Calculated properties

Compound, Symmetry, Functional, Bulk modulus [GPa]
Cs3Cr2Cl9, P63/mmc, r2SCAN+U+rVV10, 16